La2MnRh4B4 [C2/m, No. 12] | r²SCAN | density of electronic states g(E) within roughly 0.4 eV on either side of the Fermi level: 0.352 states/eV per atom | spin polarization P close to the Fermi level: 0.00 % | highest spin magnetic moment among all atomic sites: 2.512 μB | E_mix (ref. La2Mn5B4 and La2Rh5B4, both Fmmm): -14.32 meV per atom
Co5NiCu2 [Pmm2, No. 25], neutral cobalt-on-copper antisite defect (Co(Cu)) (next to 10 Co and 2 Cu), cell size N_atoms = 32 | HSE06 (remark: doubtful: the cells may be in different spin or electronic states, so their differences needn't come from the stated change) | density of electronic states g(E) within roughly 0.4 eV on either side of the Fermi level: 0.303 states/eV per atom | spin polarization P close to the Fermi level: -25.36 % | total magnetic moment per cell: 43.36 μB | highest spin magnetic moment among all atomic sites: 2.113 μB
Ti7CN6 [C2/m, No. 12], neutral titanium vacancy (V(Ti)) (site 4 of 4), cell size N_atoms = 42 | r2SCAN+rVV10 | density of electronic states g(E) within roughly 0.4 eV on either side of the Fermi level: 0.326 states/eV per atom
ordered Zr0.25Ti0.75V2 [P3m1, No. 156], tantalum-for-titanium substitution (Ta(Ti)) (next to 1 Ti, 12 V and 3 Zr), substitution level 1/9 | r²SCAN | density of electronic states g(E) within roughly 0.4 eV on either side of the Fermi level: 1.611 states/eV per atom
TiMoB4 [P6/mmm, No. 191], neutral boron vacancy (V(B)), cell size N_atoms = 24 | HSE06 | density of electronic states g(E) within roughly 0.4 eV on either side of the Fermi level: 0.252 states/eV per atom
In4Al4N2As5P [Cm] | r²SCAN | density of electronic states g(E) within roughly 0.4 eV on either side of the Fermi level: 0.133 states/eV per atom | E_mix (ref. In2Al2NAs3 and In2Al2NP3, both Amm2): 3.538 meV per atom
Hf2TlC [P6_3/mmc, No. 194], sulfur-for-carbon substitution (S(C)), 25% S doping | r²SCAN | density of electronic states g(E) within roughly 0.4 eV on either side of the Fermi level: 0.344 states/eV per atom
Mg2TaPd9 [P4/mmm, No. 123], neutral palladium vacancy (V(Pd)) (site 4 of 4), cell size N_atoms = 24 | r2SCAN-L | density of electronic states g(E) within roughly 0.4 eV on either side of the Fermi level: 0.641 states/eV per atom